CoCu$_{4}$Ni$_{5}$ (P4/mmm) was studied in SOGGA, where its density of states N(E) averaged over approximately E$_{F}$ ± 0.2 eV equals 1.094 states/eV per atom and its largest local magnetic moment (spin contribution) equals 1.655 μ_B. Within DFT (PBEsol), RuTi$_{3}$ (Fm-3m) (under 2.5 GPa) is found to have a density of states N(E) averaged over approximately E$_{F}$ ± 0.2 eV of 1.736 states/eV per atom, a ⟨v$_{F}$⟩ of 3.166 10⁵ m/s, a largest local magnetic moment (spin contribution) of 0.000 μ_B and an electron spin polarization in an energy window around E$_{F}$ of -9.96 %. Within LAK, Hf$_{3}$Ir (Pm-3n) is found to have a density of states N(E) averaged over approximately E$_{F}$ ± 0.2 eV of 1.086 states/eV per atom. Within DFT (PBEsol), Ir$_{2}$Nb (P6/mmm) is found to have a density of states N(E) averaged over approximately E$_{F}$ ± 0.2 eV of 1.071 states/eV per atom, a ⟨v$_{F}$⟩ of 4.822 10⁵ m/s, a shear modulus (VRH average) of 85.84 GPa, a Young's modulus E in the Hill approximation of 235.4 GPa, a c$_{11}$ of 481.6 GPa and a c$_{12}$ of 352.3 GPa. In$_{2}$LuNi (Cmcm) (+2.4% equibiaxial strain in (001), other strain components zero) was studied in r2SCAN meta-GGA, where its density of states N(E) averaged over approximately E$_{F}$ ± 0.2 eV equals 0.398 states/eV per atom and its average in-plane stress (tensile positive) equals 4.373 GPa. Within DFT-LDA, TaNi (Pm-3m) is found to have a density of states N(E) averaged over approximately E$_{F}$ ± 0.2 eV of 1.256 states/eV per atom. Within HSE06 hybrid DFT, CMoSi$_{2}$WY$_{2}$ (Cm) (uniaxial [001] strain of +2%) is found to have a density of states N(E) averaged over approximately E$_{F}$ ± 0.2 eV of 0.150 states/eV per atom. Within DFT (PBEsol), Ni$_{4}$Pd$_{3}$Pt (I4/mmm) (biaxial ε$_{∥}$ = +3%, (001) plane) is found to have a density of states N(E) averaged over approximately E$_{F}$ ± 0.2 eV of 1.598 states/eV per atom, an electron spin polarization in an energy window around E$_{F}$ of -65.35 %, a largest local magnetic moment (spin contribution) of 0.749 μ_B, a strain energy E$_{s}$ of 12.75 meV/atom and an average in-plane stress (tensile positive) of 4.715 GPa. SeV$_{2}$ (P4/nmm) (uniaxial [001] strain of +1.6%) was studied in TASK, where its density of states N(E) averaged over approximately E$_{F}$ ± 0.2 eV equals 0.704 states/eV per atom. Within HSE06 hybrid DFT, Au$_{5}$CdP (P4/mmm) is found to have a density of states N(E) averaged over approximately E$_{F}$ ± 0.2 eV of 0.285 states/eV per atom. Within AM05, Fe$_{5}$Ga (P-3m1) is found to have a density of states N(E) averaged over approximately E$_{F}$ ± 0.2 eV of 0.802 states/eV per atom, an electron spin polarization in an energy window around E$_{F}$ of -31.98 % and a largest local magnetic moment (spin contribution) of 2.405 μ_B. Fe$_{5}$Sc$_{4}$Zr (P4/mmm) (under 6 GPa) was studied in DFT (PBEsol), where its density of states N(E) averaged over approximately E$_{F}$ ± 0.2 eV equals 1.195 states/eV per atom and its largest local magnetic moment (spin contribution) equals 0.890 μ_B. Mg3Y4Ag (P4/mmm) was studied in SCAN, where its density of states N(E) averaged over approximately E$_{F}$ ± 0.2 eV equals 0.931 states/eV per atom. Within WC, AlInPt (P4/nmm) is found to have a density of states N(E) averaged over approximately E$_{F}$ ± 0.2 eV of 0.385 states/eV per atom. Within HSE06 hybrid DFT, Sn6Si3C (I-4m2) (remark: doubtful) is found to have a density of states N(E) averaged over approximately E$_{F}$ ± 0.2 eV of 0.120 states/eV per atom. Re$_{3}$Si (Fm-3m) (constrained to the Ti$_{3}$Si lattice) was studied in optB86b-vdW, where its density of states N(E) averaged over approximately E$_{F}$ ± 0.2 eV equals 0.943 states/eV per atom. Within MVS, Pt$_{5}$Si (P-62m) is found to have a density of states N(E) averaged over approximately E$_{F}$ ± 0.2 eV of 0.736 states/eV per atom. RbPrSe2 (R-3m) (+0.8% biaxial strain in the (10-10) plane) was studied in DFT (PBEsol) (remark: doubtful: the cells may be in different spin or electronic states, so their differences needn't come from the stated change), where its density of states N(E) averaged over approximately E$_{F}$ ± 0.2 eV equals 1.605 states/eV per atom, its ⟨v$_{F}$⟩ equals 0.471 10⁵ m/s and its strain energy E$_{s}$ equals -13.33 meV/atom. Au$_{2}$CdGa (P6$_{3}$/mmc) was studied in SCAN, where its density of states N(E) averaged over approximately E$_{F}$ ± 0.2 eV equals 0.191 states/eV per atom. Within HSE06 hybrid DFT, Al2GaP2As (I4mm) is found to have a density of states N(E) averaged over approximately E$_{F}$ ± 0.2 eV of 0.313 states/eV per atom. Ag$_{4}$EuSn (F-43m) was studied in r2SCAN meta-GGA, where its density of states N(E) averaged over approximately E$_{F}$ ± 0.2 eV equals 0.512 states/eV per atom, its electron spin polarization in an energy window around E$_{F}$ equals 88.78 % and its largest local magnetic moment (spin contribution) equals 6.520 μ_B. Within DFT-LDA, Ti3Rh2Cu2Al (Pmm2) is found to have a density of states N(E) averaged over approximately E$_{F}$ ± 0.2 eV of 0.912 states/eV per atom. Within HSE06 hybrid DFT, NbPd2 (Immm) (+2.4% biaxial strain in the (001) plane, other dimensions held) is found to have a density of states N(E) averaged over approximately E$_{F}$ ± 0.2 eV of 0.501 states/eV per atom, a ⟨v$_{F}$⟩ of 6.453 10⁵ m/s, a strain energy E$_{s}$ of 25.31 meV/atom and an average in-plane stress (tensile positive) of 10.31 GPa. Within SCAN, C$_{3}$Ta$_{3}$W$_{2}$Zr (P3m1) is found to have a density of states N(E) averaged over approximately E$_{F}$ ± 0.2 eV of 0.455 states/eV per atom. Within r2SCAN meta-GGA, RuSiZr (P-62m) (uniaxial [11-20] strain of +3%) is found to have a density of states N(E) averaged over approximately E$_{F}$ ± 0.2 eV of 0.449 states/eV per atom, a strain energy E$_{s}$ of 11.20 meV/atom and a uniaxial stress σ (positive in tension) of 7.488 GPa. Within HSE06 hybrid DFT, CoV$_{3}$ (Pm-3n) (+3% [110] uniaxial strain, lateral dimensions fixed) (remark: doubtful: the average over energy may be far from the value at the Fermi level itself, and can even change the other way) is found to have a density of states N(E) averaged over approximately E$_{F}$ ± 0.2 eV of 0.349 states/eV per atom. Within r2SCAN+rVV10, Ir$_{2}$W (C2/m) (constrained to the WCo$_{2}$ lattice) is found to have a density of states N(E) averaged over approximately E$_{F}$ ± 0.2 eV of 0.572 states/eV per atom. AgCa$_{2}$In$_{4}$Pd$_{3}$ (P-4m2) was studied in TM (remark: doubtful), where its density of states N(E) averaged over approximately E$_{F}$ ± 0.2 eV equals 0.482 states/eV per atom. Within r2SCAN meta-GGA, HgKRbSb (P-6m2) is found to have a density of states N(E) averaged over approximately E$_{F}$ ± 0.2 eV of 0.522 states/eV per atom. CuRuSr$_{2}$Zn$_{6}$ (C2/m) (+3% equibiaxial strain in (001), other strain components zero) was studied in HSE06 hybrid DFT, where its density of states N(E) averaged over approximately E$_{F}$ ± 0.2 eV equals 0.309 states/eV per atom, its strain energy E$_{s}$ equals 13.20 meV/atom and its average in-plane stress (tensile positive) equals 3.046 GPa. AlRh$_{6}$Zr (P4/mmm) (biaxial ε$_{∥}$ = +1%, (001) plane) was studied in DFT (PBEsol), where its density of states N(E) averaged over approximately E$_{F}$ ± 0.2 eV equals 0.794 states/eV per atom, its strain energy E$_{s}$ equals 2.351 meV/atom and its average in-plane stress (tensile positive) equals 2.812 GPa. Within DFT-LDA, TaNb3As2P2 (C2) is found to have a density of states N(E) averaged over approximately E$_{F}$ ± 0.2 eV of 0.153 states/eV per atom.